tetragonal Ga3 Ge1 Na1 (P4/mmm, no. 123), (1 0 1) surface plane by r²SCAN => work function 3.09 eV
tetragonal Pd1 Re3 Ti3 W3 (P4/mmm, no. 123), (1 1 1) surface plane by r²SCAN => surface energy γ 3.19 J m-2
triclinic Au1 Ga14 In1 O24 (P1, no. 1) by r2SCANh => calculated band gap with SOC 2.28 eV, mass per unit volume 6.37 g/cm3, energy above the lowest-energy combination of other phases 51 meV per atom
orthorhombic I1 La1 Te1 (Pnma, no. 62) by DD-r2SCANH with spin-orbit coupling => calculated energy band gap 2.90 eV
triclinic Cd11 H1 Li18 S39 Sb1 Sn9 (P1, no. 1), (-1 1 1) surface plane by r²SCAN => surface energy γ 0.26 J m-2
orthorhombic Ba1 Cd1 K1 P1 Te1 (Cmc21, no. 36) by r2SCAN+rVV10 => net magnetic moment μ 0.00 μB/atom
orthorhombic Hf1 La1 O6 Ta1 (P212121, no. 19) by HSE => εs 25.6
orthorhombic Co1 Hf1 Si1 (Pnma, no. 62) by r²SCAN => transport spin polarization (negative if minority spins dominate) -11 %, minimum plasma frequency over all directions 1.80 eV, maximum plasma frequency over all directions 1.91 eV, resistivity–mean free path product 32.8 10⁻¹⁶ Ω m², ρλ along the best axis 30.3 10⁻¹⁶ Ω m², ρλ along the worst axis 35.2 10⁻¹⁶ Ω m²